DFT results

Task: estimate the PBEsol result for a (110)-oriented surface of MgPtCuIn (F$\bar{4}$3m, No. 216) (4.5 Å thick film).
Answer: surface energy 1.04 J/m²

Q: What does HSE12 give for a (010)-oriented surface of LiC$_2$HO$_2$ (P$\bar{1}$, No. 2) (14.1 Å thick film)?
A: The electron affinity is 2.68 eV.

Q: What does MACE-MPA-0 (machine-learned potential) give for Nb incorporated on the Ga sublattice in FeCo$_2$Ga (Fm$\bar{3}$m, No. 225) (site fraction 1/8)?
A: The substitution energy is 1.25 eV.

Q: What does r2SCAN+SOC give for Au substituting for Hf in HfWSi (Pnma) (1 in 8) (remark: doubtful: it includes the strain energy of another functional's geometry)?
A: The substitution energy is 3.21 eV.

Task: estimate the SCAN result for a neutral Ta vacancy defect (14-fold site) in Ta$_4$Cr$_3$ (P6/mmm, No. 191) (supercell of 28 atoms, under chromium-rich conditions) (remark: doubtful: it includes the strain energy of another functional's geometry).
Answer: formation energy 3.41 eV

Q: What does r2SCAN give for Y$_2$Ni$_2$Al$_3$Ga (Cm, No. 8)?
A: The formation energy is -0.70 eV per atom.

Task: estimate the PET-MAD-S 1.6 (machine-learned potential) result for Be incorporated on the Ga sublattice in β-CoGa (site fraction 1/16).
Answer: substitution energy 0.00 eV

Task: estimate the HSE06 result for the (010) surface of TaNi4Ga (C2/m) (7.8 Å film).
Answer: calculated band gap 0.00 eV

Task: estimate the AFQMC result for Mg$_2$SeI$_2$ (P$\bar{3}$m1, No. 164).
Answer: cohesive energy 3.056 eV/atom

Q: What does BLYP give for a neutral Hg vacancy defect in BaHg$_2$ (Imma, No. 74) (supercell of 24 atoms)?
A: The density of states within about 0.4 eV of the Fermi level is 0.654 states/eV per atom.

Q: What does HSE06 give for a neutral B interstitial in Au14ZnIn (P4/mmm) (32-atom cell)?
A: The density of states within about 0.4 eV of the Fermi level is 0.245 states/eV per atom.

Q: What does r2SCAN give for W substituting for Sn in A15 Mo3Sn (Pm-3n) (1 in 8)?
A: The substitution energy is 0.57 eV.

Q: What does PBEsol give for a neutral Y-on-Ta antisite in Y$_2$Ta$_2$C$_3$ (P$\bar{1}$, No. 2) (supercell of 35 atoms)?
A: The density of states within about 0.4 eV of the Fermi level is 0.439 states/eV per atom.

Task: estimate the PET-OMat-S (machine-learned potential) result for Ti$_2$Se$_3$ (P2$_1$/m, No. 11).
Answer: formation energy -1.18 eV per atom

Task: estimate the PBEsol result for S incorporated on the Br sublattice in NbOCl$_2$Br (C2, No. 5) (site fraction 1/6).
Answer: net spin moment of the cell 1 μB and largest spin moment on one atom 0.896 μB

Q: What does r2SCAN+D3(BJ) give for Ti2NbSi6 (C222)?
A: The volume is 13.9 Å³ per atom.

Task: estimate the rev-vdW-DF2 result for a (110)-oriented surface of CdZnS$_2$ (Pmn2$_1$, No. 31) (3.4 Å thick film).
Answer: calculated band gap 2.35 eV

Q: What does PBEsol give for CdAl$_4$As$_4$S (Cm, No. 8) (remark: doubtful: the result may have an error that comes from the set-up or the analysis)?
A: The mean electron effective mass is 0.18 electron masses.

Task: estimate the r2SCAN result for a neutral Hf-on-Fe antisite (16-fold site) in HfFe$_5$ (F$\bar{4}$3m, No. 216) (supercell of 24 atoms).
Answer: density of states within about 0.4 eV of the Fermi level 0.427 states/eV per atom, spin polarisation near the Fermi level -15.14 %, net spin moment of the cell 42.27 μB and largest spin moment on one atom 3.037 μB

Task: estimate the HSE12s result for Ge substituting for C (site 4 of 8) in Ta4MoSi3C8 (P3m1) (1 in 24).
Answer: density of states within about 0.4 eV of the Fermi level 0.294 states/eV per atom

Task: estimate the r2SCAN result for Pt incorporated on the Cd sublattice in CdAs$_2$ (I4$_1$22, No. 98) (site fraction 1/8).
Answer: substitution energy 0.94 eV

Q: What does EAM (force field) give for Ag$_4$PtCu$_3$ (C2/m, No. 12)?
A: The transverse speed of sound in a polycrystal is 1.930 km/s and the elastic Debye temperature is 262.7 K.

Task: estimate the r2SCAN result for Nb$_4$Mo$_2$SiGe$_3$ (Amm2, No. 38).
Answer: mean distance from Ge to its 9 nearest neighbours 2.650 Å

Task: estimate the r2SCAN result for a (100)-oriented surface of SrIn$_2$Bi (Pmmn, No. 59) (9.7 Å thick film).
Answer: density of states within about 0.2 eV of the Fermi level 0.314 states/eV per atom

Q: What does r2SCAN+D3(BJ)-ATM give for Ba incorporated on the Sr sublattice (14-fold site) in Sr$_3$CuSn$_3$ (P$\bar{1}$, No. 2) (site fraction 1/12)?
A: The density of states within about 0.4 eV of the Fermi level is 0.323 states/eV per atom.

Task: estimate the PET-OMat-S (machine-learned potential) result for Ni$_2$BiSbP$_2$ (P2$_1$, No. 4).
Answer: elastic Debye temperature 292.8 K

Task: estimate the PET-MAD-S 1.6 (machine-learned potential) result for NaTaN$_2$ (I$\bar{4}$2d, No. 122).
Answer: lowest optical phonon at the zone centre (negative if imaginary) 132.3 cm⁻¹

Task: estimate the LDA result for Hf2Ru (P4/mmm).
Answer: density of states within about 0.2 eV of the Fermi level 0.725 states/eV per atom

Q: What does PBEsol give for the (010) surface of In2ZrTe3 (C2/m) (19.2 Å film)?
A: The work function is 4.31 eV.

Q: What does PBEsol give for the (100) surface of RbCa2Cl5 (Immm) (8.4 Å film)?
A: The electron affinity is 2.02 eV.

Task: estimate the r2SCAN result for Mn incorporated on the Fe sublattice in Hf$_2$Fe$_2$Zn (P4/mbm, No. 127) (site fraction 1/12).
Answer: density of states within about 0.4 eV of the Fermi level 0.719 states/eV per atom, spin polarisation near the Fermi level -1.96 %, net spin moment of the cell 16.84 μB and largest spin moment on one atom 1.981 μB

Task: estimate the SOGGA11 result for a neutral Pd vacancy defect (site 1 of 5) in Pd$_{12}$Ag$_3$Ge (P4/mmm, No. 123) (supercell of 32 atoms).
Answer: density of states within about 0.4 eV of the Fermi level 0.959 states/eV per atom